With r2SCAN + SOC, we obtain for Fr2Ag2ZrTe4 in C222 a r2SCAN band gap with spin-orbit coupling of 1.67 eV.

Calculations on Cs3Ca2F7 in I4/mmm with r2SCAN + SOC yield a r2SCAN band gap with spin-orbit coupling of 7.19 eV.

Calculations on magnesium beryllium selenide (MgBeSe2) in Cm, No. 8 with r2SCAN + SOC yield a r2SCAN band gap with spin-orbit coupling of 3.25 eV.

Calculations on MgB2O(OH)6 in P42/n, No. 86 with r2SCAN + SOC yield a r2SCAN band gap with spin-orbit coupling of 6.34 eV.